We ran HSE06 on r²SCAN geometries on a Zn atom (bonded to 3 O; to 4 O without the defect; 1.85 Å from the defect) at an O vacancy (charge 0; the missing O was bonded to 2 In and 2 Zn; nearest metals In at 1.7 Å, Zn at 1.9 Å, In at 2.1 Å, Zn at 2.1 Å and Ga at 3.4 Å) in amorphous InGaZnO4 of low density (5.24 g/cm³) (remark: such values missed their lab check; a learned potential made the glass) and found that its quadrupole coupling C_Q of ⁶⁷Zn is 25.7 MHz.

When a Zn atom (bonded to 3 O; to 4 O without the defect; 1.69 Å from the defect) at an O vacancy (charge 0; the missing O was bonded to 1 In and 3 Zn; nearest metals Zn at 1.5 Å, Zn at 1.7 Å, Zn at 1.8 Å, In at 2.3 Å and Zn at 3.3 Å) in amorphous In-Ga-Zn-O (In:Ga:Zn = 1:1:4) is calculated with r2SCAN (remark: such values missed their lab check; a learned potential made the glass), the quadrupole coupling C_Q of ⁶⁷Zn is 13.2 MHz and the field-gradient asymmetry η is 0.75.